{"formula": "MoRuAl(110)", "sg": "I4mm", "case": "10.4 Å slab", "xc": "HSE", "remark": "doubtful: it includes the strain energy of another functional's geometry", "surface energy [J/m²]": 2.6}
{"formula": "ordered Mg₀.₅Hg₀.₅Se", "sg": "Pna2₁", "case": "magnesium-site lithium (LiMg), 1/8 substitution", "xc": "r²SCAN", "lattice constant a [Å]": 7.440, "lattice constant b [Å]": 8.460, "lattice constant c [Å]": 7.028, "mean distance from the doped site to its 4 nearest neighbours [Å]": 2.527, "change in volume per atom [%]": -0.747}
{"formula": "SrHgSn", "sg": "Cmc21", "case": "La substituting for Sr, 1 in 8", "xc": "HSE", "density of states within about 0.4 eV of the Fermi level [states/eV per atom]": 0.291}
{"formula": "ordered In₀.₇₅Ga₀.₂₅S", "sg": "P2/m", "xc": "HSE", "calculated widest gap near the Fermi level [eV]": 2.399, "calculated gap between filled and empty levels [eV]": 2.399}